Calculated properties

| Formula | Space group | System | Method | Result |
|---|---|---|---|---|
| PtS2 | P-3m1 | sheet, 2 layers | HSE | electron affinity χ 4.58 eV |
| InGaN2 (indium gallium nitride) | R3m | (11-20) facet, 8.5-Å-thick slab | GGA-PBE | valence band maximum below the vacuum level 5.22 eV |
| Zn6SeSTe4 | C222 | - | PET-OMAD-S (machine-learned potential) | bulk modulus 55 GPa |
| ZrSnS4 | P2/m | sheet, 2 layers | HSE | computed direct gap Eg,dir 1.768 eV |